{"compound": "GaAlS3", "space_group": "P-1", "system": "Se substituting for S (next to 3 Al and 1 Ga), 1 in 18", "method": "RPBE+D3", "remark": "doubtful: the cells may differ in a second way, such as a distortion that only some of them made, so their differences needn't come from the stated change", "calculated widest gap near the Fermi level [eV]": 1.688, "calculated gap between filled and empty levels [eV]": 1.688}